Simulation summary

| crystal | space group | functional | result | lab value |
|---|---|---|---|---|
| Cs2PdC2 | P-3m1, No. 164 | r²SCAN shifted to the HSE06 gap | refractive index in the long-wavelength limit 2.19; ε∞ 4.79; optical constant n at 589 nm 2.51; optical anisotropy Δn in the long-wavelength limit 0.551; birefringence (λ = 589 nm) 1.013; photon energy at which the direct absorption coefficient reaches 1 μm⁻¹ 2.60 eV | - |
| Sr2(HF)2(HF2)2(PF6)F | P4122 | r2SCAN | DOS effective mass md* of the conduction band 0.60 m_0; NC (300 K) 1.2e+19 per cm³; energy difference between the first and second conduction bands 0.25 eV; mh* 22 m_0; m*_DOS,h 16 m_0; effective density of states at the valence band edge at 300 K 1.5e+21 per cm³ | - |
| Ag4HfF10 | I4/m | r2SCAN | volume 13.4 Å^3/atom | - |
| Na5AuO2Se | P4/mmm, No. 123 | r2SCAN | in-plane (ab) electron effective mass 0.65 m_0; electron effective mass along c 2.4 m_0 | - |
| Ti4Cr2Si5 | Ibam | r2SCAN | shortest Cr–Si bond length 2.43 Å; nearest-neighbour Si–Si distance 2.44 Å; shortest Ti–Si bond length 2.45 Å | - |
| Fe3Co | Cmmm | r2SCAN | Js 2.48 T; spin polarization of the density of states at the Fermi level -33 % | Fe3Co (phase not stated): saturation magnetisation = 2.504 T (298 K) |
| Ni2Pd3Au | P4/mmm, No. 123 | r2SCAN | mean Ni Bader volume 10.7 Å3; mean Pd Bader volume 15.2 Å3; mean Au Bader volume 17.2 Å3 | - |
| Sr2Pt(OH)8 | P21/c, No. 14 | r2SCAN | C11 98.6 GPa; C12 37.0 GPa; C13 38.5 GPa; C22 99.0 GPa; C23 44.1 GPa; C33 99.7 GPa | - |
| Y4MgMn3O12 | P-1, No. 2 | HSE06 | computed min. direct gap 1.93 eV | - |
| Ba3WO6 | P-1 | r2SCAN | Pugh's ductility index (B/G) 3.10; speed of longitudinal sound waves 4.27 km/s; transverse speed of sound 2.03 km/s; average sound velocity 2.28 km/s; θD 262 K; minimum phonon thermal conductivity 0.69 W/m·K | - |
| CoF2·2H2O | P-1 | r²SCAN+U+rVV10 shifted to the HSE06 gap | index of refraction at 38° to the a-axis for a wavelength of 589 nm 1.49; index of refraction at 589 nm along a principal axis tilted 32° from b 1.54; RI at 589 nm (44° from the c axis) 1.55 | - |
| MnPtGeO6 | P-31c, No. 163 | r²SCAN+U | Mn atomic magnetic moment μ(Mn) 2.77 μB; Pt atomic magnetic moment μ(Pt) -0.03 μB | - |